Computed values

Cu (space group Fm-3m), cleavage through a sheet of Al on Cu sites in the (111) plane, 6.03 Al per nm² or 1 per 3 primitive cells of the plane, neutral cell, cut between atomic planes 2.06 Å apart / DFT (r2SCAN) (remark: not checked against measurements) / relaxed work of separation W_sep (both surfaces combined) 2.89 J m⁻²